Formula; Case; Functional; Remark; s-orbital spin population in the atom's PAW sphere [electrons]; p spin population ρp inside the atom's PAW sphere [electrons]; net spin of d character in the atom's projector augmented-wave sphere [electrons]
amorphous InGaZnO4; "Zn atom (neighbours O at 1.92, 1.99, 2.01 and 2.01 Å; H at 1.76 Å; nearest metal Zn at 2.79 Å; 1.76 Å from the defect) at interstitial H (charge 0; as H on metal; nearest metals Zn at 1.7 Å, Zn at 1.8 Å, In at 2.4 Å, Zn at 2.5 Å and In at 3.2 Å)"; LAK on r2SCAN geometries; "a learned potential made the glass; this form is never the stable one in HSE06"; -0.010; -0.005; 0.073